Calculated properties

With GGA-PBE, we obtain for ScAlAs2 [P-4m2] a cell volume per atom of 26.2 Å3/atom. With WC, we obtain for L21 TiNi<sub>2</sub>Sn a density of states N(E) averaged over approximately E<sub>F</sub> ± 0.2 eV of 0.653 states/eV per atom and an average electron speed at the Fermi level of 3.140 10⁵ m/s.